Ti4W5 (P-3m1); hybrid DFT (HSE06); volume per atom 16 Å³/atom
rhombohedral Zn2Ga2O5 (R3m); MACE-MPA-0 (machine-learned potential) (remark: without LO-TO splitting); ω_max(Γ) 622 1/cm